DFT results

monoclinic Cs2Se5 (space group C2/m) was studied in r2SCAN+rVV10, where its n(Cs 5p) per atom summed over filled states equals 6.0, its mean energy of the filled cesium 5p states measured from the valence band edge equals -8.48 eV, its n(Se 4p) per atom summed over filled states equals 4.4 and its mean energy of the filled selenium 4p states measured from the valence band edge equals -2.70 eV. Within r2SCAN, cubic Sr2HoReO6 (space group Fm-3m) (remark: 4f levels left out) is found to have a total magnetic moment μ_tot excluding 4f electrons of 2 μB per formula unit, a μ₀M (excl. 4f moments) of 0.17 T and a percent spin polarization at the Fermi level excluding 4f moments of 100. Mn2Se3 (space group R-3m) was studied in r2SCAN+rVV10, where its Fermi-level density of states equals 0.23 per eV per atom. monoclinic Sr2Pd6InGe (space group C2/m) was studied in r2SCAN, where its imaginary part of the interband dielectric function at 3 eV equals 10 and its imaginary part of the interband dielectric function at 5 eV equals 3.7. tetragonal Mn3Pd4Ge (space group I4/mmm) was studied in r2SCAN, where its germanium site moment equals -0.05 μ_B. Within r2SCAN, tetragonal Mg3Ni4Al (space group P4/mmm) is found to have a heat of formation of -0.25 eV per atom. tetragonal Ta3Pt5 (space group P4/mmm) was studied in r2SCAN, where its minimum tantalum–platinum bond distance d_min equals 2.70 angstrom and its smallest platinum–platinum separation d_min equals 2.75 angstrom. orthorhombic La4Ni13C4 (space group Cmmm) was studied in r2SCAN, where its ρλ product along the least favorable axis equals 32.1 ×10⁻¹⁶ Ω m². Within r2SCAN+rVV10, NaVTe2 (space group C2/m) is found to have a ρλ product along the least favorable axis of 274 ×10⁻¹⁶ Ω m² and a current spin polarisation P of -4 %. triclinic Cs4U3Mo3O20 (space group P1) was studied in r2SCAN shifted to the HSE06 gap + spin-orbit coupling, where its refractive index n (λ → ∞) equals 1.86, its electronic dielectric constant equals 3.44, its index of refraction n for 589 nm light equals 1.90, its long-wavelength Δn equals 0.049, its birefringence (λ = 589 nm) equals 0.038 and its νd equals 28. Within r2SCAN, monoclinic Rh2AuAl8 (space group C2/m) is found to have an average interband ε₂ between 800 and 2500 nm of 37. Within r2SCAN+rVV10, rhombohedral AgIn4SbSe8 (space group R3m) is found to have an optical reflectivity R at 450 nm of 33 %, an optical reflectivity R at 550 nm of 34 %, an optical reflectivity R at 633 nm of 34 % and an optical reflectivity R at 650 nm of 33 %. hexagonal CeCuGe (space group P63/mmc) was studied in r2SCAN, where its n(Ce 5d) per atom summed over filled states equals 2.1, its DOS-weighted average of E − EF over occupied Ce 5d states equals -2.57 eV, its n(Ce 4f) per atom summed over filled states equals 1.2, its DOS-weighted average of E − EF over occupied Ce 4f states equals -0.32 eV, its n(Cu 3d) per atom summed over filled states equals 9.7 and its DOS-weighted average of E − EF over occupied Cu 3d states equals -3.33 eV. Within r2SCAN, monoclinic Nb6C5O (space group C2/m) is found to have a spectral width of the hyperbolic regime of 0.00 eV and an average interband ε₂ between 800 and 2500 nm of 50. monoclinic ZnIn4Sn (space group P21/c) was studied in r2SCAN, where its N_3d(EF) of Zn in states/(eV·Zn atom) equals 0.008, its N_5s(EF) of In in states/(eV·In atom) equals 0.11, its N_5p(EF) of In in states/(eV·In atom) equals 0.31, its N_5s(EF) of Sn in states/(eV·Sn atom) equals 0.073 and its N_5p(EF) of Sn in states/(eV·Sn atom) equals 0.44. Within r2SCAN, orthorhombic Y2ScRu (space group Imm2) is found to have a minimum scandium–ruthenium bond distance d_min of 2.62 angstrom and a minimum yttrium–ruthenium bond distance d_min of 2.84 angstrom. tetragonal La2Pd3Al4Si (space group P-4m2) was studied in r2SCAN, where its calculated energy gap equals 0.00 eV. Within r2SCAN+rVV10, triclinic C16H16N2S2 (space group P-1) is found to have an average Bader volume per C atom of 10.3 Å3, an average Bader volume per H atom of 6.1 Å3, an average Bader volume per N atom of 13.1 Å3 and an average Bader volume per S atom of 31.2 Å3. Within r2SCAN, monoclinic LaMoO5 (space group P21/c) is found to have a bulk elastic modulus of 47 GPa. orthorhombic Ba2AgNpS5 (space group Cmc21) was studied in r2SCAN+rVV10, where its effective mass of holes in the c direction equals 1.6 m_0, its hole effective mass along the a axis equals 2.5 m_0 and its b-axis hole mass mh,b equals 9.7 m_0. monoclinic Y6GeAs5 (space group C2/m) was studied in r2SCAN, where its Fermi-level density of states equals 0.32 per eV per atom. Within r2SCAN, orthorhombic SrAg7Zn5 (space group Imm2) is found to have an unscreened Drude plasma energy of 5.92 eV, a lowest unscreened intraband plasma energy over electric-field directions of 5.73 eV, a first (lowest) plasmon energy of 7.75 eV, a LSPR quality factor −ε′/ε″ (λ = 633 nm) of 1.7, a solar absorptance of an opaque sample of 20 % and a daylight transmittance of a 10 nm film of 31 %. MoRuRhIr (space group Pmmm) was studied in r2SCAN, where its Fermi-level density of states equals 0.56 per eV per atom. Within r2SCAN+U shifted to the HSE06 gap, monoclinic YCrTiO6 (space group Cc) is found to have an index of refraction for c-polarized light (589 nm) of 2.40, an index of refraction for 589 nm light polarized perpendicular to the bc-plane of 2.64 and a n (E ∥ b, λ = 589 nm) of 2.74.